DFT results

NbRuO4 (Cmmm), -1% biaxial strain in the (010) plane
functional: GGA-PBE
N(E) within ~0.2 eV of E_F: 0.658 states/eV per atom

trigonal NiCo2Nb3Si3 (P3m1)
functional: DFT-LDA
N(E) within ~0.2 eV of E_F: 0.522 states/eV per atom

tetragonal Ni6SbSe2 (I4mm), in the unit cell of Ni6SbTe2
functional: WC
N(E) within ~0.2 eV of E_F: 0.962 states/eV per atom

monoclinic Ni3Pd2PtSi3 (Pm), biaxially strained by +1% in the (001) plane
functional: optB88-vdW
N(E) within ~0.2 eV of E_F: 0.252 states/eV per atom
elastic strain energy: 1.372 meV atom⁻¹
⟨σ_∥⟩ (tension positive): 1.607 GPa

trigonal VSe2 (P-3m1)
functional: MS2
N(E) within ~0.2 eV of E_F: 0.419 states/eV per atom
average electron speed at the Fermi level: 3.061 10⁵ m/s
spin polarisation in the vicinity of the Fermi level: 33.12 %

Ti2Mo3Ni (Cm), at 3 GPa
functional: GGA-PBE
N(E) within ~0.2 eV of E_F: 1.134 states/eV per atom

orthorhombic NiFe5Mn2 (Amm2)
functional: revPBE
N(E) within ~0.2 eV of E_F: 1.459 states/eV per atom
spin polarisation in the vicinity of the Fermi level: 2.83 %
maximum local spin moment: 2.246 Bohr magnetons

Zr2FeBiTe2 (P-4m2), -1.5% biaxial strain in the (001) plane
functional: GGA-PBEsol
N(E) within ~0.2 eV of E_F: 0.850 states/eV per atom
spin polarisation in the vicinity of the Fermi level: -12.91 %
maximum local spin moment: 2.382 Bohr magnetons
elastic strain energy: 5.079 meV atom⁻¹
⟨σ_∥⟩ (tension positive): -2.476 GPa

cubic TaC
functional: r2SCAN meta-GGA
N(E) within ~0.2 eV of E_F: 0.305 states/eV per atom
average electron speed at the Fermi level: 9.953 10⁵ m/s

bcc Sb
functional: GGA-PBEsol
N(E) within ~0.2 eV of E_F: 0.599 states/eV per atom
average electron speed at the Fermi level: 14.60 10⁵ m/s
G_Hill: 27.19 GPa
Young's modulus (Voigt–Reuss–Hill average): 72.32 GPa
polycrystalline Poisson's ratio ν (Hill average): 0.330
longitudinal sound speed in the polycrystalline material: 3.702 km s⁻¹
experimental value: Sb (R-3m): shear modulus = 20.6 GPa, longitudinal speed of sound = 3.14 km/s (298 K); Sb (rhombohedral, R-3m): Young's modulus = 78 GPa, Poisson's ratio = 0.33 (polycrystal, derived from measured elastic moduli)

Pt2Mo-type VNi2 (Immm), +1.5% biaxial strain in the (010) plane
functional: WC
N(E) within ~0.2 eV of E_F: 0.868 states/eV per atom
average electron speed at the Fermi level: 3.332 10⁵ m/s

HfTiC2 (R-3m), -0.75% biaxial strain in the (0001) plane
functional: vdW-DF-cx
N(E) within ~0.2 eV of E_F: 0.148 states/eV per atom

orthorhombic ordered Hf0.25Zr0.75N (Cmmm), shear strain of +3.38% between the [100] and [001] directions
functional: DFT-LDA
N(E) within ~0.2 eV of E_F: 0.338 states/eV per atom

MnCu5 (P2/m), +2.25% uniaxial strain along [001]
functional: GGA-PBEsol
N(E) within ~0.2 eV of E_F: 0.462 states/eV per atom
spin polarisation in the vicinity of the Fermi level: -31.75 %
maximum local spin moment: 3.339 Bohr magnetons

tetragonal NiTiSi2 (P4/mmm), biaxially strained by -2% in the (001) plane
functional: GGA-PBEsol
N(E) within ~0.2 eV of E_F: 0.500 states/eV per atom
average electron speed at the Fermi level: 4.185 10⁵ m/s
elastic strain energy: 10.49 meV atom⁻¹
⟨σ_∥⟩ (tension positive): -6.375 GPa

Ag3In3Sn2 (Pmm2), at 1 GPa
functional: DFT-LDA
N(E) within ~0.2 eV of E_F: 0.351 states/eV per atom

H2TaNbS6 (R3)
functional: DFT-LDA
N(E) within ~0.2 eV of E_F: 0.246 states/eV per atom

tetragonal Al2CuTi (P4/mmm)
functional: GGA-PBE
N(E) within ~0.2 eV of E_F: 0.459 states/eV per atom
average electron speed at the Fermi level: 4.567 10⁵ m/s

orthorhombic Cr2AsBr2I (Pmm2)
functional: r²SCAN+rVV10
N(E) within ~0.2 eV of E_F: 0.266 states/eV per atom
spin polarisation in the vicinity of the Fermi level: 94.20 %
maximum local spin moment: 3.402 Bohr magnetons

monoclinic Cd3SnSe2Te2 (Pm), in the unit cell of SnGe3Se2Te2
functional: GGA-PBEsol
N(E) within ~0.2 eV of E_F: 0.243 states/eV per atom

orthorhombic NbLiSO (Pmm2), uniaxial strain ∥ [100]: -0.8%
functional: GGA-PBE
N(E) within ~0.2 eV of E_F: 0.308 states/eV per atom
average electron speed at the Fermi level: 2.845 10⁵ m/s
elastic strain energy: 0.461 meV atom⁻¹
σ_uniaxial (tensile > 0): -1.051 GPa

monoclinic GaAgSSe (Pm)
functional: PBE+D3(BJ)
N(E) within ~0.2 eV of E_F: 0.361 states/eV per atom

tetragonal SnCaO2I2 (P4mm), P = 2 GPa
functional: DFT-LDA
N(E) within ~0.2 eV of E_F: 0.394 states/eV per atom

monoclinic ordered IrNiSi0.5Ge1.5 (Pm), P = 16 GPa
functional: GGA-PBEsol
remark: doubtful: the k-mesh, or the interpolation on it, may be too coarse
N(E) within ~0.2 eV of E_F: 0.347 states/eV per atom